First-principles data

Crystal  Symmetry  Functional  r2SCAN energy change on adsorption of CH<sub>4</sub> without dissociation [eV]
NdIrIn(11-21)  P-62m  r2SCAN  -0.19